Computed values

crystal & space group & method & remark & energy of formation [eV per atom] \\
\hline
TaNi4P2 & P42/mnm, No. 136 & r²SCAN & - & -0.60 \\
Ag2Cu3Al & P2/m, No. 10 & HSE06 & doubtful: it includes the strain energy of another functional's geometry & -0.04 \\
Sc4GeN3 & P63/mmc, No. 194 & r²SCAN & - & -1.85 \\
Y2Cu2Ga & C2/c, No. 15 & r²SCAN & - & -0.44 \\
Ti6Fe3CoZn2 & I4mm, No. 107 & PBEsol & - & -0.36 \\
Hf8Co4Sn3Sb & Cm, No. 8 & r²SCAN & - & -0.37 \\
Ti7C2N5 & C2/m, No. 12 & r²SCAN & - & -1.73 \\
ZrNbGa & I4/mmm, No. 139 & r²SCAN & - & -0.52 \\
Mo3WS4Se4 & Pm, No. 6 & r2SCAN+D3(BJ) & - & -0.88 \\
La5Ga2 & C2/c, No. 15 & PBEsol & - & -0.32 \\
Co4Pt5Ni & P4/mmm, No. 123 & GAM & doubtful: it includes the strain energy of another functional's geometry & -0.08 \\
Cs2Li2SiO4 & P-1 & MS-PBEl & doubtful: it includes the strain energy of another functional's geometry & -2.14 \\